Calculated properties

Crystal	Space group	Method	Polycrystalline transverse sound velocity [km/s]	Elastic Debye temperature θ$_{D}$ [K]
Na3I2Cl	C2/c	SevenNet-0 (machine-learned potential)	1.617	171.2